{"formula": "Mg4Ni5Bi4", "sg": "R3m", "xc": "r2SCAN meta-GGA", "bulk modulus K [GPa]": 80}
{"formula": "Cu3WSe4", "sg": "P-43m", "xc": "r2SCAN meta-GGA", "density of states at the Fermi energy [per eV per atom]": 0.54}
{"formula": "Na3Al2(PO4)2F3", "sg": "Cmc21", "xc": "r2SCAN meta-GGA", "mean atomic volume [Å³ per atom]": 11}
{"formula": "LaPd4Bi4", "sg": "I4/m", "xc": "r²SCAN+rVV10", "modulus of elasticity in shear [GPa]": 20.1, "Young's modulus of elasticity [GPa]": 54.9, "Poisson's ratio": 0.36, "theoretical density [g/cm^3]": 10.4, "inverse volume compressibility [GPa]": 65.6, "AU": 0.59}
{"formula": "BaIrSbO6", "sg": "P312", "xc": "r2SCAN meta-GGA", "modulus of elasticity in shear [GPa]": 38.0, "Young's modulus of elasticity [GPa]": 101, "Poisson's ratio": 0.32, "theoretical density [g/cm^3]": 6.47, "inverse volume compressibility [GPa]": 87.2, "AU": 1.3}
{"formula": "NiRhIrPt", "sg": "P4mm", "xc": "r2SCAN meta-GGA", "formation energy from the elements [eV atom⁻¹]": 0.0}
{"formula": "GaTaO4", "sg": "C2/m", "xc": "r²SCAN shifted to the HSE06 gap", "n(0)": 1.94, "high-frequency dielectric constant ε∞": 3.76, "real part of the complex refractive index at 589 nm": 1.97, "optical anisotropy Δn in the long-wavelength limit": 0.059, "birefringence at a wavelength of 589 nm": 0.063, "Abbe number Vd": 41}
{"formula": "Ca2Ni6AlSi", "sg": "R-3", "xc": "r2SCAN meta-GGA", "ρλ along the worst axis [×10⁻¹⁶ Ω m²]": 48.0}